Computed values

crystal  space group  system  theory  calculated energy gap [eV]
Ta2WN3  P-6m2  (11-20) surface, 4.4 Å film  DFT (r2SCAN)  0.00
InPdPtY  -  slab model of the (110) surface, approx. thickness 12 Å, Ga instead of the outermost In  DFT-PBEsol  0.00
ordered InSe₀.₅S₀.₅  Pmn2₁, No. 31  (110)-oriented surface, thickness t = 7.6 Å  mBEEF  1.16
Cu₂NiTi  -  slab model of the (001) surface, approximately 10 Å in thickness, {001}-oriented in the parent tetragonal frame, silver in place of the outermost copper  vdW-DF-cx  0.00
Ga4AlP3Sb2  Cm  (010) surface, 6.1 Å film  HSEsol+SOC  0.73
HgAg₂GeSeTe₃  Cm, No. 8  (010)-oriented surface, thickness t = 4.4 Å  hybrid DFT (HSE06)  2.31
RbNaMgO2  C2/c  (001) surface, 6.9 Å film  r2SCAN+D3(BJ)  2.05
AgPt₂  P-3m1, No. 164  (0001)-oriented surface, thickness t = 14.0 Å  r2SCAN+SOC  0.00
In₅Hf₂  -  slab model of the (100) surface, approx. thickness 10 Å, Zn instead of the outermost In  hybrid DFT (HSE06)  0.00
Bi₂La₃Se  P-3m1, No. 164  (10-10)-oriented surface, thickness t = 11.7 Å  HSE03  0.00
ordered In₀.₅Al₀.₅P₀.₅As₀.₅  Pmn2₁, No. 31  -  HSE06@PBE  1.97
AlGa₂B₂As₅  R3m, No. 160  (11-20)-oriented surface, thickness t = 3.7 Å  hybrid DFT (HSE06)  2.12